Simulation summary

Formula & Space group & Functional & Formation energy referenced to the P-4 phases of Cu$_3$Sc$_3$SiSe$_8$ and Cu$_3$Al$_3$SiSe$_8$ [meV per atom] \\
\hline
Cu$_3$ScAl$_2$SiSe$_8$ & P-4 & DFT (r2SCAN) & 5.950 \\